Calculated properties

rhombohedral AsGa7P3Sb3 [R3]
functional: PET-OMAD-S (machine-learned potential)
average volume per atom: 23.7 Å3/atom

orthorhombic NiPdSi2 [Pmn21], (010) surface plane, 21.5 Å thick film
functional: GGA-PBEsol
mean nearest-neighbor separation: 2.331 Å
slab thickness between the outermost nuclei: 20.28 Å
shortest interatomic contact: 2.253 Å